compound  symmetry  case  theory  remark  result
Zr₄CoGa intermetallic  P4/mcc, tetragonal  -  PET-OMat-S (machine-learned potential)  -  elastic stiffness coefficient c11 153.7 GPa; elastic stiffness coefficient c12 87.30 GPa; elastic stiffness coefficient c13 64.62 GPa; elastic stiffness coefficient c33 142.4 GPa; elastic stiffness coefficient c44 41.25 GPa
Ti₃MoIr₄ intermetallic  R3̄m, rhombohedral  -  MACE-MPA-0 (machine-learned potential)  -  elastic stiffness coefficient c11 334.0 GPa; elastic stiffness coefficient c12 232.3 GPa; elastic stiffness coefficient c13 173.8 GPa; elastic stiffness coefficient c33 336.6 GPa; elastic stiffness coefficient c44 -1.53 GPa
ScTa₂Sn₄ intermetallic  I4/mmm, tetragonal  -  PET-MAD-S 1.6 (machine-learned potential)  -  elastic stiffness coefficient c11 118.7 GPa; elastic stiffness coefficient c12 129.7 GPa; elastic stiffness coefficient c13 57.03 GPa; elastic stiffness coefficient c33 207.6 GPa; elastic stiffness coefficient c44 -12.82 GPa
SrNiCl6  R-3  -  DFT (PBEsol)  -  elastic stiffness coefficient c11 42.08 GPa; elastic stiffness coefficient c12 23.54 GPa; elastic stiffness coefficient c13 22.94 GPa; elastic stiffness coefficient c33 49.68 GPa; elastic stiffness coefficient c44 10.86 GPa
RuPt₂AgAu₄ intermetallic  R3̄m, rhombohedral  -  MACE-MPA-0 (machine-learned potential)  -  elastic stiffness coefficient c11 240.0 GPa; elastic stiffness coefficient c12 142.8 GPa; elastic stiffness coefficient c13 102.7 GPa; elastic stiffness coefficient c33 262.7 GPa; elastic stiffness coefficient c44 18.19 GPa
LiIrF₆ (lithium iridium fluoride)  R3̄m, rhombohedral  -  SevenNet-0 (machine-learned potential)  -  elastic stiffness coefficient c11 -153.7 GPa; elastic stiffness coefficient c12 223.3 GPa; elastic stiffness coefficient c13 27.59 GPa; elastic stiffness coefficient c33 47.18 GPa; elastic stiffness coefficient c44 -38.29 GPa
SnZnSSe  R3m  -  DFT (PBEsol)  doubtful: the cell is unstable against strain in DFT  elastic stiffness coefficient c11 54.50 GPa; elastic stiffness coefficient c12 35.00 GPa; elastic stiffness coefficient c13 22.24 GPa; elastic stiffness coefficient c33 48.66 GPa; elastic stiffness coefficient c44 -25.28 GPa
Ti₅N₄ (titanium nitride)  R3̄m, rhombohedral  -  PET-MAD-S 1.6 (machine-learned potential)  -  elastic stiffness coefficient c11 383.4 GPa; elastic stiffness coefficient c12 141.6 GPa; elastic stiffness coefficient c13 129.5 GPa; elastic stiffness coefficient c33 394.6 GPa; elastic stiffness coefficient c44 4.46 GPa
Pb₃Hg₂Se₅ (lead mercury selenide)  R3̄m, rhombohedral  -  MACE-MPA-0 (machine-learned potential)  -  elastic stiffness coefficient c11 56.50 GPa; elastic stiffness coefficient c12 49.53 GPa; elastic stiffness coefficient c13 37.88 GPa; elastic stiffness coefficient c33 70.11 GPa; elastic stiffness coefficient c44 -0.19 GPa
Ba₉Ge₄O  I4/m, tetragonal  -  SevenNet-0 (machine-learned potential)  -  elastic stiffness coefficient c11 30.63 GPa; elastic stiffness coefficient c12 16.38 GPa; elastic stiffness coefficient c13 18.81 GPa; elastic stiffness coefficient c33 40.51 GPa; elastic stiffness coefficient c44 12.48 GPa
Pb3Nb2O8  R-3m  -  MACE-MPA-0 (machine-learned potential)  -  elastic stiffness coefficient c11 87.94 GPa; elastic stiffness coefficient c12 61.62 GPa; elastic stiffness coefficient c13 70.78 GPa; elastic stiffness coefficient c33 179.4 GPa; elastic stiffness coefficient c44 -3.20 GPa
LaPb  Pm-3m  -  WC  doubtful: the cell is unstable against strain in DFT  elastic stiffness coefficient c11 3.71 GPa; elastic stiffness coefficient c12 78.15 GPa; elastic stiffness coefficient c44 -5.23 GPa
CoCu2Ti4  R-3m  -  SevenNet-0 (machine-learned potential)  -  elastic stiffness coefficient c11 123.3 GPa; elastic stiffness coefficient c12 104.5 GPa; elastic stiffness coefficient c13 101.1 GPa; elastic stiffness coefficient c33 189.9 GPa; elastic stiffness coefficient c44 33.97 GPa
ScAlO₃ (scandium aluminate)  P6₃/mmc, hexagonal  -  DFT (PBEsol)  doubtful: the cell is unstable against strain in DFT  elastic stiffness coefficient c11 256.8 GPa; elastic stiffness coefficient c12 271.0 GPa; elastic stiffness coefficient c13 75.93 GPa; elastic stiffness coefficient c33 292.0 GPa; elastic stiffness coefficient c44 72.35 GPa
WRu  Pm-3m  -  PET-OMat-S (machine-learned potential)  doubtful: the cell is unstable against strain in DFT  elastic stiffness coefficient c11 22.19 GPa; elastic stiffness coefficient c12 401.9 GPa; elastic stiffness coefficient c44 65.20 GPa
CuGaOTe  P4/nmm  -  SevenNet-l3i5 (machine-learned potential)  -  elastic stiffness coefficient c11 94.35 GPa; elastic stiffness coefficient c12 71.91 GPa; elastic stiffness coefficient c13 30.72 GPa; elastic stiffness coefficient c33 139.5 GPa; elastic stiffness coefficient c44 -45.01 GPa
BiNbO₄ (bismuth niobate)  I4₁/a, tetragonal  -  CHGNet 0.3.0 (machine-learned potential)  doubtful: the cell is unstable against strain in DFT  elastic stiffness coefficient c11 171.2 GPa; elastic stiffness coefficient c12 102.3 GPa; elastic stiffness coefficient c13 80.74 GPa; elastic stiffness coefficient c33 154.8 GPa; elastic stiffness coefficient c44 30.76 GPa
BaZrO3  I4/mcm  -  DFT (r2SCAN)  -  elastic stiffness coefficient c11 275.5 GPa; elastic stiffness coefficient c12 93.88 GPa; elastic stiffness coefficient c13 93.65 GPa; elastic stiffness coefficient c33 318.1 GPa
LiScO₂ (lithium scandate)  R3̄m, rhombohedral  -  DFT (PBEsol)  doubtful: the cell is unstable against strain in DFT  elastic stiffness coefficient c11 226.4 GPa; elastic stiffness coefficient c12 63.29 GPa; elastic stiffness coefficient c13 48.18 GPa; elastic stiffness coefficient c33 295.0 GPa; elastic stiffness coefficient c44 -14.29 GPa
TaAuCu intermetallic  P4/nmm, tetragonal  -  PET-OMat-S (machine-learned potential)  -  elastic stiffness coefficient c11 232.3 GPa; elastic stiffness coefficient c12 133.1 GPa; elastic stiffness coefficient c13 125.8 GPa; elastic stiffness coefficient c33 187.2 GPa; elastic stiffness coefficient c44 38.89 GPa
PdAuP₂ (palladium gold phosphide)  P3̄m1, trigonal  at 2 GPa  SevenNet-l3i5 (machine-learned potential)  -  elastic stiffness coefficient c11 188.5 GPa; elastic stiffness coefficient c12 153.4 GPa; elastic stiffness coefficient c13 144.7 GPa; elastic stiffness coefficient c33 239.4 GPa; elastic stiffness coefficient c44 -36.53 GPa
PdSnF₆ (palladium tin fluoride)  R3̄m, rhombohedral  on the lattice of PdPbF6  PET-MAD-S 1.6 (machine-learned potential)  -  elastic stiffness coefficient c11 15.87 GPa; elastic stiffness coefficient c12 69.35 GPa; elastic stiffness coefficient c13 45.60 GPa; elastic stiffness coefficient c33 127.6 GPa; elastic stiffness coefficient c44 16.58 GPa
MnAl2Sn  P63/mmc  -  MACE-MPA-0 (machine-learned potential)  -  elastic stiffness coefficient c11 77.20 GPa; elastic stiffness coefficient c12 128.1 GPa; elastic stiffness coefficient c13 8.91 GPa; elastic stiffness coefficient c33 145.0 GPa; elastic stiffness coefficient c44 34.36 GPa
In₂Ge₂Te₇  Fd3̄m, cubic  -  SevenNet-0 (machine-learned potential)  -  elastic stiffness coefficient c11 38.55 GPa; elastic stiffness coefficient c12 37.35 GPa; elastic stiffness coefficient c44 -2.44 GPa
NbAu₆Zn intermetallic  P4/mmm, tetragonal  -  SevenNet-l3i5 (machine-learned potential)  -  elastic stiffness coefficient c11 116.3 GPa; elastic stiffness coefficient c12 128.1 GPa; elastic stiffness coefficient c13 122.4 GPa; elastic stiffness coefficient c33 206.5 GPa; elastic stiffness coefficient c44 22.86 GPa
Y₃Ni₃Cd₂N₂ (yttrium nickel cadmium nitride)  R3̄m, rhombohedral  -  DFT (PBEsol)  doubtful: the cell is unstable against strain in DFT  elastic stiffness coefficient c11 78.65 GPa; elastic stiffness coefficient c12 129.5 GPa; elastic stiffness coefficient c13 88.69 GPa; elastic stiffness coefficient c33 212.6 GPa; elastic stiffness coefficient c44 -35.85 GPa
Hg₂CaGe (mercury calcium germanide)  Fm3̄m, cubic  -  rev-vdW-DF2  doubtful: the cell is unstable against strain in DFT  elastic stiffness coefficient c11 46.55 GPa; elastic stiffness coefficient c12 52.14 GPa; elastic stiffness coefficient c44 17.53 GPa
NbCr₄Al₃ intermetallic  P4/mmm, tetragonal  -  DFT (PBEsol)  -  elastic stiffness coefficient c11 248.4 GPa; elastic stiffness coefficient c12 108.9 GPa; elastic stiffness coefficient c13 90.45 GPa; elastic stiffness coefficient c33 227.3 GPa; elastic stiffness coefficient c44 102.3 GPa; Hill-averaged Poisson ratio 0.241
Mg₂Ga₆N (magnesium gallium nitride)  Fm3̄m, cubic  -  PET-MAD-S 1.6 (machine-learned potential)  -  elastic stiffness coefficient c11 13.14 GPa; elastic stiffness coefficient c12 68.51 GPa; elastic stiffness coefficient c44 -5.29 GPa
MnAl₆Pb₂ intermetallic  P6̄2m, hexagonal  -  HISS  doubtful  elastic stiffness coefficient c11 47.09 GPa; elastic stiffness coefficient c12 71.60 GPa; elastic stiffness coefficient c13 18.85 GPa; elastic stiffness coefficient c33 98.10 GPa; elastic stiffness coefficient c44 19.41 GPa
VRe8  I4/mmm  -  DFT (r2SCAN)  doubtful: the cell is unstable against strain in DFT  elastic stiffness coefficient c11 360.9 GPa; elastic stiffness coefficient c12 419.0 GPa; elastic stiffness coefficient c13 310.7 GPa; elastic stiffness coefficient c33 474.9 GPa; elastic stiffness coefficient c44 183.3 GPa
CoAu₂AgIn₂ intermetallic  R3m, rhombohedral  -  PET-OMat-S (machine-learned potential)  -  elastic stiffness coefficient c11 71.11 GPa; elastic stiffness coefficient c12 74.94 GPa; elastic stiffness coefficient c13 72.43 GPa; elastic stiffness coefficient c33 80.09 GPa; elastic stiffness coefficient c44 -0.84 GPa